Task: estimate the scalar-relativistic r2SCAN result for the Nb + Te system (two neutral atoms in free space) (lowest-energy electronic state found).
Answer: energy gap between the two lowest electronic configurations found at 0.45 Å 0.73 eV, energy gap between the two lowest electronic configurations found at 0.6 Å 0.10 eV, energy gap between the two lowest electronic configurations found at 1.1 Å 0.89 eV, energy gap between the two lowest electronic configurations found at 1.2 Å 0.85 eV, energy gap between the two lowest electronic configurations found at 1.3 Å 0.02 eV and energy gap between the two lowest electronic configurations found at 1.4 Å 0.04 eV

Q: What does DFT-r2SCAN give for substitutional N at the O site in low-density amorphous InGaZnO4 (ρ = 4.75 g/cm³) (O site with Ga–O = 1.83 Å, Zn–O = 2.00 Å and In–O = 2.06 Å before defect formation) (remark: a learned potential made the glass; not checked against measurements, and a related check on crystals missed; a single hole may be bound too weakly; one site in one model)?
A: The defect correlation energy U_eff is 1.12 eV.

Q: What does r2SCAN+rVV10 give for polar orthorhombic HfO2 (space group Pca2₁) ((101) film, εxx = εyy = -3%) (remark: not checked against measurements)?
A: The εr^S (static, mean) is 19.9, the clamped out-of-plane dielectric constant of the film (static) is 21.5, the average ion-clamped dielectric constant ε∞ is 4.76, the static dielectric constant along the long a axis at fixed strain is 18.2, the static relative permittivity εr along the b axis at constant strain is 19.8 and the low-frequency dielectric constant along [001], the polar axis, at constant strain is 21.6.

Task: estimate the r2SCAN on PBEsol geometries result for Ti on Mo's site at the 1/2⟨111⟩ edge dislocation in Mo (Im-3m) (Burgers vector 1/2⟨111⟩, line along ⟨112⟩, glide plane (110), one defect per 7.7 Å of line) (remark: this method missed its lab check in other metals).
Answer: dislocation binding energy Eb (Eb > 0 means attraction) 0.14 eV